First-principles data

Crystal; Space group; System; Theory; Remark; Result
wurtzite GaN; P63mc; F on N's site, neutral, F relaxed off the site, like an interstitial beside a vacancy, 1e20 defects/cm³; HSE06 (partly with r2SCAN force constants) + T-matrix and Boltzmann transport; "the same calculation in r2SCAN missed its lab check; rough, as an atom is too loosely held to be harmonic"; "mean phonon-defect scattering rate τ⁻¹ at a frequency of 1 THz 0.64 ns⁻¹; mean phonon-defect scattering rate τ⁻¹ at a frequency of 1.5 THz 6.7 ns⁻¹; mean phonon-defect scattering rate τ⁻¹ at a frequency of 2 THz 150 ns⁻¹; mean phonon-defect scattering rate τ⁻¹ at a frequency of 3 THz 100 ns⁻¹; mean phonon-defect scattering rate τ⁻¹ at a frequency of 4 THz 57 ns⁻¹; mean phonon-defect scattering rate τ⁻¹ at a frequency of 6 THz 64 ns⁻¹"
4H-SiC; -; fluorine-on-carbon substitution, 4H, hexagonal carbon site, +3 charge state, defect density 1e20 cm⁻³, electron-phonon scattering neglected; HSE06 (partly with r2SCAN force constants) + T-matrix and Boltzmann transport; "the same calculation in r2SCAN missed its lab check on dopants that give free carriers; the defect's scattering is probably a little low; rough, as a distortion around the defect is nearly unstable"; "mean phonon-defect scattering rate τ⁻¹ at a frequency of 2 THz 0.80 ns⁻¹; mean phonon-defect scattering rate τ⁻¹ at a frequency of 3 THz 14 ns⁻¹; mean phonon-defect scattering rate τ⁻¹ at a frequency of 4 THz 240 ns⁻¹; mean phonon-defect scattering rate τ⁻¹ at a frequency of 6 THz 31 ns⁻¹; mean phonon-defect scattering rate τ⁻¹ at a frequency of 8 THz 100 ns⁻¹; mean phonon-defect scattering rate τ⁻¹ at a frequency of 12 THz 79 ns⁻¹"